* cesium platinum chloride Cs2PtCl4 (P4/mmm, no. 123), (110) face, top layer a half-occupied layer of Cs, then Cl, from the bulk band edges: r²SCAN+rVV10 ionization potential 4.48 eV
* Cu2Fe2Ge4O13 (P21/m), (001) surface, ending in 2 O over Ge, from the bulk band edges: HSE06 ionization potential 9.57 eV
* Ba<sub>2</sub>Sb<sub>3</sub> (P2<sub>1</sub>/c), (001) surface, terminated by half a plane of Ba, with half a plane of Ba and Sb beneath, from the bulk band edges: HSE06 ionization potential 2.31 eV
* Te<sub>2</sub>SO<sub>7</sub> (Pmn2<sub>1</sub>), (100) surface, O-terminated, with Te beneath, from the bulk band edges: HSE06 ionization potential 7.72 eV
* HgRbSbSe<sub>3</sub> (P2<sub>1</sub>/c), (010) surface, terminated by half a plane of Sb, with 2 Se beneath, from the bulk band edges: HSE06 ionization potential 5.84 eV
* AgBi<sub>3</sub>O<sub>10</sub>P<sub>2</sub> (P1), (001) surface, Ag-terminated, with O beneath, from the bulk band edges: HSE06 ionization potential 6.15 eV
* Cd<sub>2</sub>Cu<sub>2</sub>Ba<sub>2</sub>S<sub>5</sub> (C2/m), (10-1) surface, Cd-terminated, with S beneath, from the bulk band edges: HSE06 ionization potential 5.17 eV
* C<sub>24</sub>H<sub>28</sub>B<sub>2</sub>CaN<sub>16</sub>O<sub>2</sub> (P-1), (10-1) surface, H-terminated, with H and HN beneath, from the bulk band edges: r²SCAN+rVV10 ionization potential 5.95 eV
* BaMnPO<sub>4</sub>F<sub>2</sub> (P2<sub>1</sub>/c), (010) surface, O-terminated, with Ba beneath, from the bulk band edges: HSE06 ionization potential 6.13 eV
* manganese tetraphosphide (MnP<sub>4</sub>) (Cc), (110) surface, P-terminated, with P and MnP beneath, from the bulk band edges: HSE06 ionization potential 5.44 eV
* sodium trithiophosphate (Na<sub>3</sub>POS<sub>3</sub>) (Cmc2<sub>1</sub>), (110) surface, NaS-terminated, with NaS and PO beneath, from the bulk band edges: HSE06 ionization potential 6.12 eV
* Cu<sub>3</sub>PSe<sub>3</sub>S (Cm), (010) surface, terminated by half a plane of CuSe, with CuPSeS beneath, from the bulk band edges: r²SCAN ionization potential 5.36 eV